- α-Al₂O₃ in R3̄c, No. 167, Mg-Si pair (Mg_{Al}–Si_{Al}), charge 0, atom: Mg with 6 O at 1.93 to 2.11 Å, part of the defect: HSE06 ΔSCF on r2SCAN geometries (remark: such values missed their lab check, which had only other elements; the frozen core may make Mg's shifts 10 to 20% too large) core-level Mg 2p binding-energy shift (relative to Mg on Al's site at charge -1) 0.55 eV